Q: What does r2SCAN on r2SCAN+rVV10 geometries give for reacted Sn(NMe2)4 (split into C4H12N2Sn (on W) and 2 × C2H6N (on W)) on clean (110) surface of tungsten (0.88 nm⁻² coverage) (remark: other products may be lower)?
A: The work function Φ of the adsorbate/substrate system is 3.32 eV.

Q: What does r2SCAN on r2SCAN+rVV10 geometries give for reacted B2H6 (split into B2H5 (on Mo and O) and H (on Mo)) on Mo(110) surface with a 1/2 ML (2×1) oxygen overlayer in threefold sites (0.89 nm⁻² coverage) (remark: other products may be lower)?
A: The work function Φ of the adsorbate/substrate system is 5.15 eV.

Q: What does r2SCAN on r2SCAN+rVV10 geometries give for reacted SiI4 (split into ISi (on Ru) and 3 × I (on Ru)) on bare RuAl (110) substrate (1.00 nm⁻² coverage) (remark: other products may be lower)?
A: The work function Φ of the adsorbate/substrate system is 4.62 eV.

Q: What does r2SCAN on r2SCAN+rVV10 geometries give for reacted BuSH (split into C4H9S (on Ru) and H (on Ru)) on clean (0001) surface of ruthenium (0.99 nm⁻² coverage) (remark: other products may be lower)?
A: The work function Φ of the adsorbate/substrate system is 3.99 eV.

Task: estimate the r2SCAN on r2SCAN+rVV10 geometries result for the adsorbed product of the step RuCp2 → Ru(C5H5)* + C5H5* on bare TiN (100) substrate (0.86 nm⁻² coverage) (remark: the product may have lower forms).
Answer: work function Φ of the adsorbate/substrate system 3.51 eV

Q: What does r2SCAN on r2SCAN+rVV10 geometries give for intact adsorbed SiMe3Cl on bare TiSi$_2$ (001) substrate (C54 phase) (0.64 nm⁻² coverage) (remark: the thin slab distorts; the surface is metastable, as it has a lower form; at best metastable, as a reacted form is lower)?
A: The work function Φ of the adsorbate/substrate system is 3.08 eV.

Q: What does r2SCAN on r2SCAN+rVV10 geometries give for intact adsorbed AlCl3 on Ir(111), with a quarter layer of O in fcc hollows (2×2) (coverage 0.98 per nm²)?
A: The work function Φ of the adsorbate/substrate system is 6.35 eV.

Task: estimate the r2SCAN on r2SCAN+rVV10 geometries result for reacted BCl3 (split into BCl (on Co) and 2 × Cl (on Co)) on clean (0001) surface of cobalt (1.19 nm⁻² coverage) (remark: other products may be lower).
Answer: work function Φ of the adsorbate/substrate system 5.02 eV

Q: What does r2SCAN on r2SCAN+rVV10 geometries give for intact adsorbed acetylacetone (enol) on pristine NiSi(010) in the Pnma setting with b as the smallest lattice parameter (0.89 nm⁻² coverage) (remark: the thin slab distorts; the surface is metastable, as it has a lower form)?
A: The work function Φ of the adsorbate/substrate system is 3.84 eV.

Task: estimate the r2SCAN on r2SCAN+rVV10 geometries result for the adsorbed product of the step TiCl4 → TiCl3* + Cl* on clean (111) surface of rhodium (1.01 nm⁻² coverage) (remark: the product may have lower forms).
Answer: work function Φ of the adsorbate/substrate system 5.41 eV

Task: estimate the r2SCAN on r2SCAN+rVV10 geometries result for reacted SiI4 (split into ISi (on Cu) and 3 × I (on Cu)) on clean (111) surface of copper (1.14 nm⁻² coverage) (remark: other products may be lower).
Answer: work function Φ of the adsorbate/substrate system 4.71 eV

Q: What does r2SCAN on r2SCAN+rVV10 geometries give for reacted SF4 (split into S (on Al and Ni), 2 × F (on Al and Ni) and 2 × F (on Al)) on bare NiAl(110) (coverage 1.08 per nm²) (remark: other products may be lower)?
A: The work function Φ of the adsorbate/substrate system is 5.41 eV.

Task: estimate the r2SCAN on r2SCAN+rVV10 geometries result for reacted ClF3 (split into Cl (on Si) and 3 × F (on Si)) on pristine CoSi$_2$(111) terminated by a complete Si–Co–Si triple layer (0.91 nm⁻² coverage) (remark: other products may be lower).
Answer: work function Φ of the adsorbate/substrate system 5.52 eV